Pb_Si in 4H-silicon carbide [P6₃mc] (4H, Si(h) site, neutral defect, directionally averaged) was studied in HSE06 (partly with r2SCAN force constants) + T-matrix and Boltzmann transport (remark: the same calculation in r2SCAN missed its lab check; from a small supercell, whose images affect the defect strongly), where its critical defect concentration for a 10% drop in κL at 300 K equals 9.6e+17 cm⁻³ and its critical defect concentration for a 50% drop in κL at 300 K equals 2.8e+19 cm⁻³.